orthorhombic lead(II) chloride, (001)-oriented surface, terminated by Cl over Pb, from the bulk band edges; r2SCAN+rVV10; valence band maximum below the vacuum level 6.99 eV
double perovskite barium magnesium tungstate, (110)-oriented surface, terminated by 2 O over Ba2MgWO2, from the bulk band edges; r2SCAN; valence band maximum below the vacuum level 6.22 eV